Simulation summary

formula  system  method  remark  result
H interstitial in amorphous In-Zn-O (In:Zn = 1:5)  N = 150 atoms, sample 4  HSE06 (relaxed in HSE06) + transition-state theory with r2SCAN prefactors  a learned potential made the glass; the activation energy is too high, to judge by measurements  activation energy of the defect's diffusivity (charge +1, 100 to 400 °C) 0.98 eV; log10 of the diffusivity's Arrhenius prefactor in cm²/s (charge +1, 100 to 400 °C) -2.7
an O vacancy in amorphous InGaZnO4 of low density (5.24 g/cm³)  168-atom sample no. 4  DD-PBE0 + transition-state theory with r2SCAN prefactors  a learned potential made the glass; not checked against measurements  activation energy of the defect's diffusivity (charge +2, 100 to 400 °C) 1.78 eV; log10 of the diffusivity's Arrhenius prefactor in cm²/s (charge +2, 100 to 400 °C) -2.6
H interstitial in amorphous In-Ga-O (In:Ga = 1:1)  N = 180 atoms, sample 6  HSE06 (relaxed in HSE06) + transition-state theory with r2SCAN prefactors  a learned potential made the glass; the activation energy is too high, to judge by measurements  activation energy of the defect's diffusivity (charge +1, 100 to 400 °C) 1.43 eV; log10 of the diffusivity's Arrhenius prefactor in cm²/s (charge +1, 100 to 400 °C) -1.0
oxygen vacancy in amorphous indium–gallium–zinc oxide (In:Ga:Zn atomic ratio 3:2:1)  N = 174 atoms, sample 3  HSE06 + transition-state theory with r2SCAN prefactors  a learned potential made the glass; not checked against measurements; corrected for the glass's own relaxation  activation energy of the defect's diffusivity (charge +2, 100 to 400 °C) 1.12 eV; log10 of the diffusivity's Arrhenius prefactor in cm²/s (charge +2, 100 to 400 °C) -2.3
H interstitial in amorphous In-Ga-O (In:Ga = 1:5)  N = 180 atoms, sample 5  HSE06 (relaxed in HSE06) + transition-state theory with r2SCAN prefactors  a learned potential made the glass; the activation energy is too high, to judge by measurements  activation energy of the defect's diffusivity (charge +1, 100 to 400 °C) 1.17 eV; log10 of the diffusivity's Arrhenius prefactor in cm²/s (charge +1, 100 to 400 °C) -1.6
interstitial H in amorphous In-Ga-Zn oxide (In:Ga:Zn = 2:3:1)  174-atom sample no. 3  DD-PBE0 + transition-state theory with r2SCAN prefactors  a learned potential made the glass; the activation energy is too high, to judge by measurements  activation energy of the defect's diffusivity (charge +1, 100 to 400 °C) 1.16 eV; log10 of the diffusivity's Arrhenius prefactor in cm²/s (charge +1, 100 to 400 °C) -1.6
H interstitial in amorphous In-W-O (In:W = 14:1)  N = 156 atoms, sample 1  r2SCAN + transition-state theory  a learned potential made the glass; the activation energy is too high, to judge by measurements  activation energy of the defect's diffusivity (charge +1, 100 to 400 °C) 1.32 eV; log10 of the diffusivity's Arrhenius prefactor in cm²/s (charge +1, 100 to 400 °C) -1.7
V_O in amorphous In-Zn-O (In:Zn = 2:1 at. ratio)  N = 168 atoms, sample 6  HISS + transition-state theory with r2SCAN prefactors  a learned potential made the glass; not checked against measurements  activation energy of the defect's diffusivity (charge +2, 100 to 400 °C) 1.02 eV; log10 of the diffusivity's Arrhenius prefactor in cm²/s (charge +2, 100 to 400 °C) -1.5
oxygen vacancy in amorphous indium–gallium–zinc oxide (In:Ga:Zn atomic ratio 2:1:1)  N = 171 atoms, sample 8  DD-PBE0 + transition-state theory with r2SCAN prefactors  a learned potential made the glass; not checked against measurements  activation energy of the defect's diffusivity (charge +2, 100 to 400 °C) 1.57 eV; log10 of the diffusivity's Arrhenius prefactor in cm²/s (charge +2, 100 to 400 °C) -2.2
oxygen vacancy in amorphous indium–gallium–zinc oxide (In:Ga:Zn atomic ratio 1:1:2)  N = 162 atoms, sample 3  HISS + transition-state theory with r2SCAN prefactors  a learned potential made the glass; not checked against measurements  activation energy of the defect's diffusivity (charge +2, 100 to 400 °C) 1.88 eV; log10 of the diffusivity's Arrhenius prefactor in cm²/s (charge +2, 100 to 400 °C) 0.8
oxygen vacancy in amorphous indium–gallium–zinc oxide (In:Ga:Zn atomic ratio 3:1:1)  N = 168 atoms, sample 1  HISS + transition-state theory with r2SCAN prefactors  a learned potential made the glass; not checked against measurements  activation energy of the defect's diffusivity (charge +2, 100 to 400 °C) 1.76 eV; log10 of the diffusivity's Arrhenius prefactor in cm²/s (charge +2, 100 to 400 °C) 0.0
H interstitial in amorphous Ga-Zn-O (Ga:Zn = 1:1)  N = 162 atoms, sample 7  DD-PBE0 + transition-state theory with r2SCAN prefactors  a learned potential made the glass; the activation energy is too high, to judge by measurements  activation energy of the defect's diffusivity (charge +1, 100 to 400 °C) 1.33 eV; log10 of the diffusivity's Arrhenius prefactor in cm²/s (charge +1, 100 to 400 °C) -1.2
H interstitial in amorphous In-Ga-O (In:Ga = 3:1)  sample average  DD-PBE0 + transition-state theory with r2SCAN prefactors  a learned potential made the glass; the activation energy is too high, to judge by measurements  activation energy of the defect's diffusivity (charge +1, 100 to 400 °C) 1.22 eV
H interstitial in amorphous In-Ga-O (In:Ga = 1:2)  N = 180 atoms, sample 3  HISS + transition-state theory with r2SCAN prefactors  a learned potential made the glass; the activation energy is too high, to judge by measurements  activation energy of the defect's diffusivity (charge +1, 100 to 400 °C) 1.26 eV; log10 of the diffusivity's Arrhenius prefactor in cm²/s (charge +1, 100 to 400 °C) -0.8
interstitial H in amorphous In-Ga-Zn oxide (In:Ga:Zn = 3:1:2)  168-atom sample no. 3  HSE06 + transition-state theory with r2SCAN prefactors  a learned potential made the glass; the activation energy is too high, to judge by measurements; corrected for the glass's own relaxation  activation energy of the defect's diffusivity (charge +1, 100 to 400 °C) 1.28 eV; log10 of the diffusivity's Arrhenius prefactor in cm²/s (charge +1, 100 to 400 °C) -1.7
an O vacancy in amorphous In-Zn oxide (In:Zn = 1:1)  162-atom sample no. 5  HSE06 + transition-state theory with r2SCAN prefactors  a learned potential made the glass; not checked against measurements; corrected for the glass's own relaxation  activation energy of the defect's diffusivity (charge +2, 100 to 400 °C) 1.15 eV; log10 of the diffusivity's Arrhenius prefactor in cm²/s (charge +2, 100 to 400 °C) -2.6
interstitial H in amorphous In-Ga-Zn oxide (In:Ga:Zn = 1:3:2)  168-atom sample no. 4  HSE06 (relaxed in HSE06) + transition-state theory with r2SCAN prefactors  a learned potential made the glass; the activation energy is too high, to judge by measurements  activation energy of the defect's diffusivity (charge +1, 100 to 400 °C) 1.26 eV; log10 of the diffusivity's Arrhenius prefactor in cm²/s (charge +1, 100 to 400 °C) -1.4
H interstitial defect in amorphous In2O3  N = 180 atoms, sample 4  HISS + transition-state theory with r2SCAN prefactors  a learned potential made the glass; the activation energy is too high, to judge by measurements  activation energy of the defect's diffusivity (charge +1, 100 to 400 °C) 1.37 eV; log10 of the diffusivity's Arrhenius prefactor in cm²/s (charge +1, 100 to 400 °C) -1.2
H interstitial in amorphous In-Zn-O (In:Zn = 1:2)  N = 156 atoms, sample 3  r2SCAN + transition-state theory  a learned potential made the glass; the activation energy is too high, to judge by measurements  activation energy of the defect's diffusivity (charge +1, 100 to 400 °C) 1.47 eV; log10 of the diffusivity's Arrhenius prefactor in cm²/s (charge +1, 100 to 400 °C) -0.2
H interstitial in amorphous In-Ga-O (In:Ga = 2:1)  N = 180 atoms, sample 4  HISS + transition-state theory with r2SCAN prefactors  a learned potential made the glass; the activation energy is too high, to judge by measurements  activation energy of the defect's diffusivity (charge +1, 100 to 400 °C) 1.21 eV; log10 of the diffusivity's Arrhenius prefactor in cm²/s (charge +1, 100 to 400 °C) -1.7
H interstitial in amorphous Ga-Zn-O (Ga:Zn = 1:2)  N = 156 atoms, sample 4  HSE06 (relaxed in HSE06) + transition-state theory with r2SCAN prefactors  a learned potential made the glass; the activation energy is too high, to judge by measurements  activation energy of the defect's diffusivity (charge +1, 100 to 400 °C) 1.31 eV; log10 of the diffusivity's Arrhenius prefactor in cm²/s (charge +1, 100 to 400 °C) -1.3
amorphous indium gallium zinc oxide (In:Ga:Zn = 1:4:1 in atomic ratio) with interstitial hydrogen  N = 174 atoms, sample 2  HISS + transition-state theory with r2SCAN prefactors  a learned potential made the glass; the activation energy is too high, to judge by measurements  activation energy of the defect's diffusivity (charge +1, 100 to 400 °C) 1.52 eV; log10 of the diffusivity's Arrhenius prefactor in cm²/s (charge +1, 100 to 400 °C) -1.8
an O vacancy in amorphous In-Ga-Zn oxide (In:Ga:Zn = 4:1:1)  174-atom sample no. 5  r2SCAN + transition-state theory  a learned potential made the glass; not checked against measurements; a lower path may be missing  activation energy of the defect's diffusivity (charge +2, 100 to 400 °C) 1.62 eV; log10 of the diffusivity's Arrhenius prefactor in cm²/s (charge +2, 100 to 400 °C) 0.4
an O vacancy in amorphous In-Zn oxide (In:Zn = 5:1)  174-atom sample no. 1  HSE06 + transition-state theory with r2SCAN prefactors  a learned potential made the glass; not checked against measurements  activation energy of the defect's diffusivity (charge +2, 100 to 400 °C) 1.21 eV; log10 of the diffusivity's Arrhenius prefactor in cm²/s (charge +2, 100 to 400 °C) -1.7